Simulation summary

am-SiO₂ with a surface OH concentration of 4.1 per nm², Cl atom (in a molecule with no bond to the surface; bonded to Si; one of 6 alike) of intact adsorbed Si2Cl6, 0.69 nm⁻² coverage; HSE06 ΔSCF on r2SCAN+rVV10 geometries (remark: not checked against measurements; one small patch, and a learned potential made the glass; the surface is metastable, as it has a lower form); Cl 2p3/2 binding energy shift relative to Cl bonded to Si in gas-phase Si₂Cl₆ -0.61 eV